DFT results

* LiBC (P63/mmc), hydrogen interstitial defect (H_i): the study of a defect (r²SCAN+rVV10, against HSE06's band edges) E_form (mid-gap Fermi level, growth conditions favoring the defect) 1.88 eV
* AlNi3Fe2 (P4/mmm): DFT (r2SCAN) formation enthalpy -0.25 eV per atom
* AlGa3N4 (I-42m): hybrid DFT (HSE06) computed energy band gap 3.62 eV [measured: Al0.25Ga0.75N (alloy, amorphous): optical gap = 4.1 eV (film, from transmission cutoff near 300 nm, UV-visible transmission)]
* CaHfN2 (P63/mmc): DFT (r2SCAN) bulk modulus B0 178 GPa